AlGaSb (Al fraction 0.9375)/InAlAs (In fraction 0.9375) heterostructure, strained to Al0.375Ga0.625Sb (001)
functional: HSE06 + SOC
conduction band discontinuity ΔE_c (positive if higher in the second layer): -1.344 eV
valence band discontinuity ΔE_v (positive if higher in the first layer): 0.213 eV
computed band gap of the first layer: 1.456 eV
computed band gap of the second layer: 0.325 eV

V2Ga5/GaSb(100) Schottky contact
functional: r2SCAN with HSE06 band edges
remark: this method failed its lab check
electron barrier height: 0.48 eV
hole barrier height: 0.06 eV

WN(0001)/In6S7(001) interface
functional: r2SCAN+rVV10 with HSE06 band edges
remark: this method failed a lab check: a barrier's change between two metals on one substrate
electron barrier height: 0.29 eV
hole barrier height: 0.41 eV

Sn(100) on IrSi(010) (MnP structure)
functional: r2SCAN+rVV10
interfacial work of separation: 2.18 J m⁻²
contact angle θ: 0 degrees
interface spacing: 2.07 Å

cubic CdSe(110) with a ZrSiO4(100) overlayer
functional: r2SCAN+rVV10
interfacial work of separation: 0.84 J m⁻²
minimum interfacial distance: 2.24 Å
interfacial dipole: 0.02 eV

monoclinic Al2O3(100) with a MoSi2(101) overlayer
functional: r2SCAN+rVV10
minimum interfacial distance: 2.93 Å
interfacial dipole: 0.38 eV

AlGaAs (Al fraction 0.75)/InGaP (In fraction 0.5625) heterostructure, strained to GaAs (110)
functional: HSE06 + SOC
conduction band discontinuity ΔE_c (positive if higher in the second layer): -0.126 eV
valence band discontinuity ΔE_v (positive if higher in the first layer): 0.022 eV
computed band gap of the first layer: 1.954 eV
computed band gap of the second layer: 1.851 eV

MgGeP2(001) with a BaZrO3(100) overlayer
functional: r2SCAN+rVV10
minimum interfacial distance: 1.73 Å

PbHf0.5Ti0.5O3/BaZr0.5Ti0.5O3 heterostructure, strained to BaZr0.5Ti0.5O3 (001)
functional: a dielectric-dependent hybrid + SOC
valence band discontinuity ΔE_v (positive if higher in the first layer): 0.949 eV
computed band gap of the first layer: 3.175 eV
computed band gap of the second layer: 4.082 eV

Fm-3m LaSe(100) on Pnma BeAl2O4(100)
functional: r2SCAN+rVV10 with HSE06 band edges
remark: this method failed a lab check: a barrier's change between two metals on one substrate
electron barrier height: 3.41 eV
hole barrier height: 4.99 eV

Ag2ZnSnS4(001)/Bi2Se3O10(100)
functional: r2SCAN+rVV10 with HSE06 band edges
valence band discontinuity ΔE_v (positive if higher in the film): 3.05 eV

CuInTe2(001)/InAs(100), coincidence cell 2
functional: HSE
remark: not checked against measurements
valence band discontinuity ΔE_v (positive if higher in the film): 0.63 eV
conduction band discontinuity ΔE_c (positive if higher in the film): 1.17 eV

P63/mmc Ti3AlC2(0001) on Cmc21 Al4CO4(110)
functional: r2SCAN+rVV10
minimum interfacial distance: 2.09 Å
interfacial dipole: 0.92 eV

AlInAs2(100) [zincblende (110)]/LaP(100)
functional: r2SCAN+rVV10 with HSE06 band edges
valence band discontinuity ΔE_v (positive if higher in the film): -0.95 eV
conduction band discontinuity ΔE_c (positive if higher in the film): 0.37 eV

ThGe(100) with a Ni2Si(001) overlayer
functional: r2SCAN+rVV10
interfacial work of separation: 2.95 J m⁻²
minimum interfacial distance: 2.37 Å
contact potential: 0.90 eV

cubic CuI(100)/CuAlTe2(001), coincidence cell 3
functional: r2SCAN+rVV10 with dielectric-dependent hybrid r2SCAN band edges
remark: not checked against measurements
valence band discontinuity ΔE_v (positive if higher in the film): -0.16 eV
conduction band discontinuity ΔE_c (positive if higher in the film): 0.55 eV

crystalline ScTaN2/HfO2 gate stack, with 4.5 interfacial O atoms per nm²
functional: r2SCAN with HSE06 band edges
remark: a learned potential made the glass; doubtful
hole barrier height: 3.652 eV

BeSe(110)/CuAlS2(110), coincidence cell 2
functional: r2SCAN+rVV10
remark: this method missed its lab check
valence band discontinuity ΔE_v (positive if higher in the film): -0.68 eV
conduction band discontinuity ΔE_c (positive if higher in the film): 0.02 eV

In2O3(110) (bixbyite type) with an AgMg(110) overlayer
functional: r2SCAN+rVV10
remark: this method failed its lab check
interfacial work of separation: 1.75 J m⁻²
W_adh (upper limit 2 × metal surface energy): 1.75 J m⁻²
contact angle θ: 53 degrees

Au(111) contact to 1L-GaTe
functional: r2SCAN+rVV10
unrelaxed separation energy per unit area: 0.641 J m⁻²
interface distance d: 2.777 Å
contact work function: 5.117 eV
shift of the vacuum level caused by the 2D overlayer: -0.963 eV

Ni3Sb/Al2O3 gate stack
functional: r²SCAN
remark: a learned potential made the glass
work function of the metal surface exposed by separating the interface: 4.415 eV
unrelaxed interfacial separation energy per unit area: 0.411 J m⁻²

AlGaP (Al fraction 0.375)/AlGaP (Al fraction 0.125) heterostructure, strained to In0.0625Al0.9375P (001)
functional: HSE06 + SOC
conduction band discontinuity ΔE_c (positive if higher in the second layer): 0.116 eV
valence band discontinuity ΔE_v (positive if higher in the first layer): -0.155 eV
computed band gap of the first layer: 2.146 eV
computed band gap of the second layer: 2.107 eV

Fm-3m Al(111) on Fddd Ag2SeO4(001)
functional: r2SCAN+rVV10
remark: this method failed a lab check: work of separation
interfacial work of separation: 4.11 J m⁻²

orthorhombic perovskite-structured CaZrO3(001) with a Cr(110) overlayer
functional: r2SCAN+rVV10 with HSE06 band edges
electron barrier height: 0.90 eV